Crystal & Symmetry & Case & Theory & Result \\
\hline
Zr$_{6}$CoSe$_{2}$ & P31m & neutral selenium self-interstitial, supercell size: 27 atoms & DFT-PBEsol & DOS near E$_{F}$ (about ±0.4 eV) 0.729 states/eV per atom \\
Rb$_{2}$LiCrBr$_{6}$ & P$\bar{3}$m1 & substitutional potassium impurity at the rubidium site, substitution level 1/6 & r²SCANh & calculated width of the largest electronic gap close to E$_{F}$ 2.855 eV; calculated electronic gap between occupied and empty levels 2.855 eV; net μ$_{spin}$ per cell 9 μ_B; largest single-site spin moment (m$_{max}$) 2.994 μ_B \\